First-principles data

Crystal  Space group  Theory  Width of the hyperbolic region [eV]  Absorptive part ε2 of the interband dielectric function averaged from 800 to 2500 nm
tetragonal ZnRuNi2C  P4/mmm  r²SCAN  0.00  38
hexagonal In3CuPt2Sc3  P-62m  r²SCAN  0.12  26
tetragonal GaAu4Ba2Si3  P-4m2  r²SCAN  0.00  26
τ-MnAl  P4/mmm  r²SCAN  0.00  34